heavily Ge-doped 4H-SiC (P6_3mc) with 2.08% substitution on the C sublattice (1.0×10²¹ cm⁻³) (periodic array of neutral dopants, site beside 4 Si (quasi-cubic), at the undoped r2SCAN lattice, site symmetry 3m, no spin-orbit coupling) was studied in r²SCAN (remark: not checked against measurements; another form is close in energy, and other methods may prefer it), where its band velocity relative to the undoped band's (corrected for the array's band folding, conduction band, at the level that one electron per dopant would reach) equals 0.97, its spectral weight kept by the unfolded band (conduction band, at the level that one electron per dopant would reach) equals 94 %, its share of the band on Ge (conduction band, at the level that one electron per dopant would reach) equals 1.6 % and its share of the band on the replaced atom before doping (conduction band, at the level that one electron per dopant would reach) equals 0.9 %.
Within HSE06 on r²SCAN geometries, SiGe (F-43m) with B replacing 3.7% of the Si atoms (8.7×10²⁰ cm⁻³) (ordered alloy, periodic array of neutral dopants, at the undoped r2SCAN lattice, no spin-orbit coupling) (remark: not checked against measurements) is found to have a band velocity relative to the undoped band's (corrected for the array's band folding, at the Fermi surface) of 1.01, a spectral weight kept by the unfolded band (at the Fermi surface) of 99 %, a share of the band on B (at the Fermi surface) of 2.0 % and a share of the band on the replaced atom before doping (at the Fermi surface) of 1.5 %.
Within HSE06 on r²SCAN+rVV10 geometries, 2H-MoS2 (P63/mmc) with Ta on 12.5% of the Mo sites (2.3×10²¹ cm⁻³) (bulk layered crystal, periodic array of neutral dopants, at the undoped r2SCAN+rVV10 lattice, no spin-orbit coupling) (remark: not checked against measurements; the band is ill-defined at some k-points) is found to have a band velocity relative to the undoped band's (corrected for the array's band folding, at the Fermi surface) of 1.07, a spectral weight kept by the unfolded band (at the Fermi surface) of 80 %, a share of the band on Ta (at the Fermi surface) of 3.4 % and a share of the band on the replaced atom before doping (at the Fermi surface) of 7.7 %.
Within r²SCAN, heavily Al-doped 4H-SiC (P6_3mc) with 2.78% substitution on the Si sublattice (1.3×10²¹ cm⁻³) (periodic array of neutral dopants, site beside 4 C (hexagonal), at the undoped r2SCAN lattice, site symmetry 3m, no spin-orbit coupling) (remark: not checked against measurements; another form is close in energy, and other methods may prefer it) is found to have a band velocity relative to the undoped band's (corrected for the array's band folding, at the Fermi surface) of 0.91, a spectral weight kept by the unfolded band (at the Fermi surface) of 79 %, a share of the band on Al (at the Fermi surface) of 3.4 % and a share of the band on the replaced atom before doping (at the Fermi surface) of 0.7 %.
InP (F-43m) with a substitutional carbon concentration of 1.2×10²¹ cm⁻³ (6.25% of the phosphorus sublattice) (periodic array of neutral dopants, at the undoped r2SCAN+rVV10 lattice, no spin-orbit coupling) was studied in LAK on r²SCAN geometries (remark: not checked against measurements), where its band velocity relative to the undoped band's (corrected for the array's band folding, at the Fermi surface) equals 0.97, its spectral weight kept by the unfolded band (at the Fermi surface) equals 96 %, its share of the band on C (at the Fermi surface) equals 6.3 % and its share of the band on the replaced atom before doping (at the Fermi surface) equals 4.6 %.
Within r²SCAN, SiGe (F-43m) with In replacing 0.926% of the Si atoms (2.2×10²⁰ cm⁻³) (ordered alloy, periodic array of neutral dopants, at the undoped r2SCAN lattice, no spin-orbit coupling) (remark: not checked against measurements) is found to have a band velocity relative to the undoped band's (corrected for the array's band folding, at the Fermi surface) of 0.95, a spectral weight kept by the unfolded band (at the Fermi surface) of 83 %, a share of the band on In (at the Fermi surface) of 3.3 % and a share of the band on the replaced atom before doping (at the Fermi surface) of 0.4 %.
β-Ga2O3 (C2/m) with Sc on 4.17% of the Ga sites (1.6×10²¹ cm⁻³) (periodic array of neutral dopants, site beside 6 O, at the undoped r2SCAN lattice, site symmetry m, no spin-orbit coupling) was studied in HSE06 on r²SCAN geometries (remark: not checked against measurements), where its band velocity relative to the undoped band's (corrected for the array's band folding, conduction band, at the level that one electron per dopant would reach) equals 0.99, its spectral weight kept by the unfolded band (conduction band, at the level that one electron per dopant would reach) equals 97 %, its share of the band on Sc (conduction band, at the level that one electron per dopant would reach) equals 0.5 % and its share of the band on the replaced atom before doping (conduction band, at the level that one electron per dopant would reach) equals 2.1 %.
Within r²SCAN, 3C-SiC (F-43m) with Sn on 3.7% of the Si sites (1.8×10²¹ cm⁻³) (periodic array of neutral dopants, at the undoped r2SCAN lattice, no spin-orbit coupling) (remark: not checked against measurements) is found to have a band velocity relative to the undoped band's (corrected for the array's band folding, conduction band, at the level that one electron per dopant would reach) of 0.99, a spectral weight kept by the unfolded band (conduction band, at the level that one electron per dopant would reach) of 98 %, a share of the band on Sn (conduction band, at the level that one electron per dopant would reach) of 4.0 % and a share of the band on the replaced atom before doping (conduction band, at the level that one electron per dopant would reach) of 2.6 %.
2H-MoS2 (P63/mmc) substitutionally doped with vanadium to 7.7×10²⁰ cm⁻³ (4.17% of the molybdenum sites) (bulk layered crystal, periodic array of neutral dopants, at the undoped r2SCAN+rVV10 lattice, no spin-orbit coupling) was studied in TASK on r²SCAN+rVV10 geometries (remark: not checked against measurements), where its band velocity relative to the undoped band's (corrected for the array's band folding, at the Fermi surface) equals 0.95, its spectral weight kept by the unfolded band (at the Fermi surface) equals 86 %, its share of the band on V (at the Fermi surface) equals 9.9 % and its share of the band on the replaced atom before doping (at the Fermi surface) equals 2.9 %.
Within HSE06 on r²SCAN geometries, SiGe (F-43m) with a substitutional aluminum concentration of 1.5×10²¹ cm⁻³ (6.25% of the germanium sublattice) (ordered alloy, periodic array of neutral dopants, at the undoped r2SCAN lattice, no spin-orbit coupling) (remark: not checked against measurements) is found to have a band velocity relative to the undoped band's (corrected for the array's band folding, at the Fermi surface) of 0.99, a spectral weight kept by the unfolded band (at the Fermi surface) of 86 %, a share of the band on Al (at the Fermi surface) of 4.7 % and a share of the band on the replaced atom before doping (at the Fermi surface) of 3.7 %.
rhombohedral InGaZnO4 (R3m) with Ge substituting for 25% of the Zn (3.1×10²¹ dopants per cm³) (crystal with Ga and Zn in separate layers, periodic array of neutral dopants, at the undoped r2SCAN lattice, no spin-orbit coupling) was studied in r²SCAN (remark: not checked against measurements), where its band velocity relative to the undoped band's (corrected for the array's band folding, at the Fermi surface) equals 1.07, its spectral weight kept by the unfolded band (at the Fermi surface) equals 77 %, its share of the band on Ge (at the Fermi surface) equals 8.7 % and its share of the band on the replaced atom before doping (at the Fermi surface) equals 1.9 %.
2H-MoSe2 (P63/mmc) substitutionally doped with rhenium to 3.2×10²⁰ cm⁻³ (2% of the molybdenum sites) (bulk layered crystal, periodic array of neutral dopants, at the undoped r2SCAN+rVV10 lattice, no spin-orbit coupling) was studied in r²SCAN on r²SCAN+rVV10 geometries (remark: not checked against measurements), where its band velocity relative to the undoped band's (corrected for the array's band folding, at the Fermi surface) equals 0.93, its spectral weight kept by the unfolded band (at the Fermi surface) equals 87 %, its share of the band on Re (at the Fermi surface) equals 8.9 % and its share of the band on the replaced atom before doping (at the Fermi surface) equals 1.6 %.
Within HSE06 on r²SCAN geometries, B-doped Si3Ge (P-4m2, 1.5×10²¹ cm⁻³, 4.17% of Si sites substituted) (ordered alloy, periodic array of neutral dopants, site beside 4 Si, at the undoped r2SCAN lattice, site symmetry -42m, no spin-orbit coupling) (remark: not checked against measurements; another form is close in energy, and other methods may prefer it) is found to have a band velocity relative to the undoped band's (corrected for the array's band folding, at the Fermi surface) of 1, a spectral weight kept by the unfolded band (at the Fermi surface) of 99 %, a share of the band on B (at the Fermi surface) of 3.3 % and a share of the band on the replaced atom before doping (at the Fermi surface) of 2.7 %.
GaAs (F-43m) with Cd on 3.12% of the Ga sites (6.9×10²⁰ cm⁻³) (periodic array of neutral dopants, at the undoped r2SCAN lattice, no spin-orbit coupling) was studied in r²SCAN (remark: not checked against measurements), where its band velocity relative to the undoped band's (corrected for the array's band folding, at the Fermi surface) equals 0.98, its spectral weight kept by the unfolded band (at the Fermi surface) equals 86 %, its share of the band on Cd (at the Fermi surface) equals 3.8 % and its share of the band on the replaced atom before doping (at the Fermi surface) equals 0.9 %.
In2O3 (cubic, Ia-3) with a substitutional Ga content of 9.5×10²⁰/cm³ (3.12% of In lattice sites) (periodic array of neutral dopants, site beside 6 O, at the undoped r2SCAN lattice, site symmetry -3, no spin-orbit coupling) was studied in TASK on r²SCAN geometries (remark: not checked against measurements; another form is close in energy, and other methods may prefer it), where its band velocity relative to the undoped band's (corrected for the array's band folding, conduction band, at the level that one electron per dopant would reach) equals 1, its spectral weight kept by the unfolded band (conduction band, at the level that one electron per dopant would reach) equals 100 %, its share of the band on Ga (conduction band, at the level that one electron per dopant would reach) equals 1.4 % and its share of the band on the replaced atom before doping (conduction band, at the level that one electron per dopant would reach) equals 1.7 %.
InAs (F-43m) with Be replacing 1.56% of the In atoms (2.8×10²⁰ cm⁻³) (periodic array of neutral dopants, at the undoped r2SCAN+rVV10 lattice, no spin-orbit coupling) was studied in r²SCAN (remark: not checked against measurements), where its band velocity relative to the undoped band's (corrected for the array's band folding, at the Fermi surface) equals 0.98, its spectral weight kept by the unfolded band (at the Fermi surface) equals 99 %, its share of the band on Be (at the Fermi surface) equals 0.2 % and its share of the band on the replaced atom before doping (at the Fermi surface) equals 0.4 %.
Within LAK on r²SCAN geometries, SnO2 (P42/mnm) with Pb on 6.25% of the Sn sites (1.7×10²¹ cm⁻³) (periodic array of neutral dopants, at the undoped r2SCAN lattice, no spin-orbit coupling) (remark: not checked against measurements) is found to have a band velocity relative to the undoped band's (corrected for the array's band folding, conduction band, at the level that one electron per dopant would reach) of 0.93, a spectral weight kept by the unfolded band (conduction band, at the level that one electron per dopant would reach) of 67 %, a share of the band on Pb (conduction band, at the level that one electron per dopant would reach) of 24 % and a share of the band on the replaced atom before doping (conduction band, at the level that one electron per dopant would reach) of 3.4 %.
Within LAK on r²SCAN geometries, hexagonal SiC (4H, P6₃mc) containing 7.6×10²⁰ P atoms/cm³ in place of 1.56% of the C atoms (periodic array of neutral dopants, site beside 4 Si (hexagonal), at the undoped r2SCAN lattice, site symmetry 3m, no spin-orbit coupling) (remark: not checked against measurements; another form is close in energy, and other methods may prefer it) is found to have a band velocity relative to the undoped band's (corrected for the array's band folding, at the Fermi surface) of 1, a spectral weight kept by the unfolded band (at the Fermi surface) of 97 %, a share of the band on P (at the Fermi surface) of 2.4 % and a share of the band on the replaced atom before doping (at the Fermi surface) of 0.3 %.
the P-4m2 phase of Si3Ge with tin substituted for 6.25% of its germanium atoms (7.5×10²⁰ dopants per cm³) (ordered alloy, periodic array of neutral dopants, at the undoped r2SCAN lattice, no spin-orbit coupling) was studied in TASK on r²SCAN geometries (remark: not checked against measurements), where its band velocity relative to the undoped band's (corrected for the array's band folding, conduction band, at the level that one electron per dopant would reach) equals 1, its spectral weight kept by the unfolded band (conduction band, at the level that one electron per dopant would reach) equals 99 %, its share of the band on Sn (conduction band, at the level that one electron per dopant would reach) equals 1.6 % and its share of the band on the replaced atom before doping (conduction band, at the level that one electron per dopant would reach) equals 1.6 %.
SnO2:H (P42/mnm, 2.08% of the O sublattice, [H] = 1.1×10²¹ cm⁻³) (periodic array of neutral dopants, at the undoped r2SCAN lattice, no spin-orbit coupling) was studied in TASK on r²SCAN geometries (remark: not checked against measurements; the mass is rough, as the band is strongly mixed), where its band velocity relative to the undoped band's (corrected for the array's band folding, at the Fermi surface) equals 0.68.
In2O3 (cubic, Ia-3) with a substitutional Ta content of 9.5×10²⁰/cm³ (3.12% of In lattice sites) (periodic array of neutral dopants, site beside 6 O, at the undoped r2SCAN lattice, site symmetry 2, no spin-orbit coupling) was studied in r²SCAN (remark: not checked against measurements; another form is close in energy, and other methods may prefer it), where its band velocity relative to the undoped band's (corrected for the array's band folding, at the Fermi surface) equals 0.92, its spectral weight kept by the unfolded band (at the Fermi surface) equals 91 %, its share of the band on Ta (at the Fermi surface) equals 3.8 % and its share of the band on the replaced atom before doping (at the Fermi surface) equals 1.7 %.
Sb-doped 3C-SiC (F-43m) with 3.12% of the C sites substituted (1.5×10²¹ cm⁻³) (periodic array of neutral dopants, at the undoped r2SCAN lattice, no spin-orbit coupling) was studied in HSE06 on r²SCAN geometries (remark: not checked against measurements), where its band velocity relative to the undoped band's (corrected for the array's band folding, at the Fermi surface) equals 1.04, its spectral weight kept by the unfolded band (at the Fermi surface) equals 76 %, its share of the band on Sb (at the Fermi surface) equals 5.9 % and its share of the band on the replaced atom before doping (at the Fermi surface) equals 0.9 %.
cubic SiC (3C, F-43m) doped with 7.6×10²⁰ cm⁻³ Ga (1.56% of the C sites) (periodic array of neutral dopants, at the undoped r2SCAN lattice, no spin-orbit coupling) was studied in r²SCAN (remark: not checked against measurements), where its band velocity relative to the undoped band's (corrected for the array's band folding, valence band, at the level that one hole per dopant would reach) equals 0.87, its spectral weight kept by the unfolded band (valence band, at the level that one hole per dopant would reach) equals 78 %, its share of the band on Ga (valence band, at the level that one hole per dopant would reach) equals 0.9 % and its share of the band on the replaced atom before doping (valence band, at the level that one hole per dopant would reach) equals 1.1 %.
InGaZnO4 (R3m) with Mg on 25% of the Zn sites (3.1×10²¹ cm⁻³) (crystal with Ga and Zn in separate layers, periodic array of neutral dopants, at the undoped r2SCAN lattice, no spin-orbit coupling) was studied in LAK on r²SCAN geometries (remark: not checked against measurements), where its band velocity relative to the undoped band's (corrected for the array's band folding, conduction band, at the level that one electron per dopant would reach) equals 1, its spectral weight kept by the unfolded band (conduction band, at the level that one electron per dopant would reach) equals 99 %, its share of the band on Mg (conduction band, at the level that one electron per dopant would reach) equals 0.5 % and its share of the band on the replaced atom before doping (conduction band, at the level that one electron per dopant would reach) equals 2.0 %.
Within TASK on r²SCAN geometries, In2O3 (Ia-3) with Cl on 2.08% of the O sites (9.5×10²⁰ cm⁻³) (periodic array of neutral dopants, at the undoped r2SCAN lattice, no spin-orbit coupling) (remark: not checked against measurements) is found to have a band velocity relative to the undoped band's (corrected for the array's band folding, at the Fermi surface) of 1, a spectral weight kept by the unfolded band (at the Fermi surface) of 98 %, a share of the band on Cl (at the Fermi surface) of 0.9 % and a share of the band on the replaced atom before doping (at the Fermi surface) of 0.9 %.
Within TASK on r²SCAN geometries, GaAs (F-43m) with S on 1.56% of the As sites (3.4×10²⁰ cm⁻³) (periodic array of neutral dopants, at the undoped r2SCAN lattice, no spin-orbit coupling) (remark: not checked against measurements) is found to have a band velocity relative to the undoped band's (corrected for the array's band folding, at the Fermi surface) of 0.99, a spectral weight kept by the unfolded band (at the Fermi surface) of 97 %, a share of the band on S (at the Fermi surface) of 3.8 % and a share of the band on the replaced atom before doping (at the Fermi surface) of 0.6 %.
rhombohedral InGaZnO4 (R3m) with Ti substituting for 25% of the In (3.1×10²¹ dopants per cm³) (crystal with Ga and Zn in separate layers, periodic array of neutral dopants, at the undoped r2SCAN lattice, no spin-orbit coupling) was studied in TASK on r²SCAN geometries (remark: not checked against measurements; dopant states pin the Fermi level, so the carrier count is an estimate), where its band velocity relative to the undoped band's (corrected for the array's band folding, conduction band, at the level that one electron per dopant would reach) equals 0.87, its spectral weight kept by the unfolded band (conduction band, at the level that one electron per dopant would reach) equals 78 %, its share of the band on Ti (conduction band, at the level that one electron per dopant would reach) equals 13 % and its share of the band on the replaced atom before doping (conduction band, at the level that one electron per dopant would reach) equals 5.8 %.
Within LAK on r²SCAN geometries, heavily B-doped 4H-SiC (P6_3mc) with 2.08% substitution on the C sublattice (1.0×10²¹ cm⁻³) (periodic array of neutral dopants, site beside 4 Si (quasi-cubic), at the undoped r2SCAN lattice, site symmetry 3m, no spin-orbit coupling) (remark: not checked against measurements; another form is close in energy, and other methods may prefer it; the mass is rough, as the band is strongly mixed) is found to have a band velocity relative to the undoped band's (corrected for the array's band folding, at the Fermi surface) of 0.75.
Within TASK on r²SCAN geometries, Si3Ge (P-4m2) with Bi on 4.17% of the Si sites (1.5×10²¹ cm⁻³) (ordered alloy, periodic array of neutral dopants, site beside 2 Si and 2 Ge, at the undoped r2SCAN lattice, site symmetry mm2, no spin-orbit coupling) (remark: not checked against measurements; another form is close in energy, and other methods may prefer it) is found to have a band velocity relative to the undoped band's (corrected for the array's band folding, at the Fermi surface) of 0.96, a spectral weight kept by the unfolded band (at the Fermi surface) of 83 %, a share of the band on Bi (at the Fermi surface) of 9.7 % and a share of the band on the replaced atom before doping (at the Fermi surface) of 3.0 %.
GaAs (F-43m) with Zn replacing 1.56% of the Ga atoms (3.4×10²⁰ cm⁻³) (periodic array of neutral dopants, at the undoped r2SCAN lattice, no spin-orbit coupling) was studied in LAK on r²SCAN geometries (remark: not checked against measurements), where its band velocity relative to the undoped band's (corrected for the array's band folding, at the Fermi surface) equals 0.98, its spectral weight kept by the unfolded band (at the Fermi surface) equals 94 %, its share of the band on Zn (at the Fermi surface) equals 1.7 % and its share of the band on the replaced atom before doping (at the Fermi surface) equals 0.4 %.
InP (F-43m) with Be replacing 3.7% of the In atoms (7.3×10²⁰ cm⁻³) (periodic array of neutral dopants, at the undoped r2SCAN+rVV10 lattice, no spin-orbit coupling) was studied in HSE06 on r²SCAN geometries (remark: not checked against measurements), where its band velocity relative to the undoped band's (corrected for the array's band folding, at the Fermi surface) equals 0.99, its spectral weight kept by the unfolded band (at the Fermi surface) equals 98 %, its share of the band on Be (at the Fermi surface) equals 0.5 % and its share of the band on the replaced atom before doping (at the Fermi surface) equals 1.0 %.
heavily Ga-doped 4H-SiC (P6_3mc) with 2.08% substitution on the C sublattice (1.0×10²¹ cm⁻³) (periodic array of neutral dopants, site beside 4 Si (hexagonal), at the undoped r2SCAN lattice, site symmetry 3m, no spin-orbit coupling) was studied in LAK on r²SCAN geometries (remark: not checked against measurements; another form is close in energy, and other methods may prefer it), where its band velocity relative to the undoped band's (corrected for the array's band folding, valence band, at the level that one hole per dopant would reach) equals 0.78, its spectral weight kept by the unfolded band (valence band, at the level that one hole per dopant would reach) equals 73 %, its share of the band on Ga (valence band, at the level that one hole per dopant would reach) equals 1.1 % and its share of the band on the replaced atom before doping (valence band, at the level that one hole per dopant would reach) equals 1.6 %.